Simulation summary

monoclinic hafnium dioxide in P21/c, Rh on the Hf site (Rh_Hf), μ_tot(q = -2) = 1 μB, μ_tot(q = -3) = 0 μB, q = -3 in a metastable atomic configuration
functional: HSE06 hybrid DFT
remark: a lower electronic state was found; one vibration describes it poorly; such barriers missed their lab check, and real ones can be far lower
height of the crossing point above the initial-state minimum in the configuration coordinate diagram, electron capture at q = -2: 0.19 eV
Marcus activation energy for electron capture by the defect in charge state -2: 0.11 eV